Computed values

Q: What does r²SCAN give for a (011)-oriented Mn4W2Si5 surface (#72) (remark: on (011), with the saddle 0.07 eV below the gas)?
A: The barrier to splitting gaseous NH3 in r2SCAN is 0.00 eV.

Q: What does r²SCAN give for a (010)-oriented GaY5SiS3 surface (#8) (remark: on (010), with the saddle 0.01 eV below the gas)?
A: The barrier to splitting gaseous NH3 in r2SCAN is 0.00 eV.

Task: estimate the r²SCAN result for a (110)-oriented GaY5Te4 surface (#2) (remark: on (110), with the saddle 0.02 eV below the gas).
Answer: barrier to splitting gaseous NH3 in r2SCAN 0.00 eV